SiOC(CH3)(CHC(CH3)(O)) on the Si-terminated CoSi2(111) surface
functional: rev-vdW-DF2
shortest bond from adsorbate O to surface Si: 1.81 Å
shortest bond from adsorbate Si to surface Si: 2.42 Å
shortest bond from adsorbate Si to surface Co: 2.43 Å
longest C-C bond length within the adsorbate: 1.49 Å
longest C-O bond length within the adsorbate: 1.33 Å
O-Si bond length within the adsorbate: 1.72 Å

W [Im-3m], jump of one solute Ru atom into a neighboring W vacancy, 2.74 Å jump with fractional vector 0.5, 0.5, 0.5
functional: DFT (r2SCAN)
remark: not checked against measurements
energy barrier: 1.41 eV

dissociative (e,2e) reaction of gas-phase AsHF leading to neutral AsH and the F⁺ ion
functional: r²SCAN-D4//ωB97X-D3(BJ)
remark: not checked against measurements
thermochemical threshold energy at 0 K: 21.76 eV

Ga dangling bond (backed by three N) with Si in place of the Ga near the interface of SiO2 on the polar faces of Al0.25Ga0.75N, 0.6 Å into the Al0.25Ga0.75N from interface 1, the metal face, (0001), of Al0.25Ga0.75N against SiO2
functional: DFT (r2SCAN)
remark: one site in one model; the same calculation in HSE06 missed its lab check
transition level above valence band of Al0.25Ga0.75N (+1/0): 2.38 eV